Formula	Space group	System	Functional	Result
CdPb3S3Se	R3m, No. 160	-	PBEsol	energy of formation -0.5 eV/atom
Ca2MnI6	P-31m	at 2 GPa	HSE06	net moment 0.6 μB/atom
PbZn2O3	Immm	-	HLE16	mean electronic relative permittivity 5.124; long-wavelength refractive index (mean over directions) 2.264
Mg7S2Se2Te3	R3m, No. 160	-2.25% biaxial strain in the (11-20) plane	PBEsol	energy relative to the unstrained cell 6.035 meV/atom; mean in-plane stress, positive in tension -1.480 GPa